- Cd6ZnSb2Te4 (C2/c), (10-6) surface: r²SCAN+rVV10 surface energy γ 0.38 J/m2
- sulphur hexafluoride (SF6) (P-3m1), (20-21) surface plane: r²SCAN+rVV10 surface energy γ 0.11 J/m2
- AcSi2 (P6/mmm), (10-11) surface plane: r²SCAN+rVV10 surface energy γ 0.84 J/m2
- Y2AuAl (Fm-3m), (331) surface: DFT-r2SCAN surface energy γ 1.09 J/m2
- ordered Cd0.5Zn0.5O (I-42d), (103) surface plane: DFT-r2SCAN surface energy γ 1.15 J/m2
- RuCuAl2 (P4/mmm), (103) surface plane: DFT-r2SCAN surface energy γ 1.96 J/m2
- GeSiB5 (C2), (10-1) surface: DFT-r2SCAN surface energy γ 2.23 J/m2
- Zr3WRe5 (R-3), (10-14) surface plane: DFT-r2SCAN surface energy γ 3.08 J/m2